Simulation summary

r2SCAN predicts that PdNi5S8 [F-43m] has a m(Pd) of -0.11 μ_B. r2SCAN+rVV10 predicts that C6H7N2NaO6 [P-1] has a ΔEf of -0.7 eV/atom.